Simulation summary

compound; symmetry; measured; method; calculated band gap E_g [eV]
ordered Ga0.25Al0.75As; Pm, no. 6; Ga0.25Al0.75As (alloy, F-43m): band gap = 2.0 eV (300 K, indirect, Schottky barrier photoresponse); HSE; 1.97